First-principles data

## InSc6YN8 in Pmm2, -0.75% (001) biaxial strain
PBE results
remark: doubtful: the gap is so narrow that the bands may be inverted
harmonic mean of the directional hole effective masses: 0.402 m0

## SnGeSi6O16 in C2, +2% (010) biaxial strain
PBE results
remark: doubtful
harmonic mean of the directional hole effective masses: 3.284 m0